{"formula": "bct C", "sg": "I4/mmm", "xc": "GFN1-xTB (tight binding)", "conduction-band effective mass [mₑ]": 0.59, "observed": "C (diamond, Fd-3m): electron mass 0.386 m_e (single crystal, conductivity, time-resolved cyclotron resonance)"}
{"formula": "AlGa₂O₆Sc", "sg": "R3", "xc": "DFT-PBEsol", "conduction-band effective mass [mₑ]": 0.37}